Computed values

RbNaZnS2 (C2/c, No. 15) / HSE06 / shortest distance between two atoms: 2.363 Å
La8Ag2Al (C2/m) / r2SCAN / shortest distance between two atoms: 2.990 Å